formula, symmetry, functional, result
K2LiVF6, Fm-3m, r2SCAN+U, mean Bader basin volume (K) 17.1 Å³; mean Bader basin volume (Li) 3.0 Å³; mean Bader basin volume (V) 7.6 Å³; mean Bader basin volume (F) 13.8 Å³
C₁₂H₂₄Cl₂CuMn₂N₄O₈, P1̄, r2SCAN+rVV10, volume 9.5 Å³/atom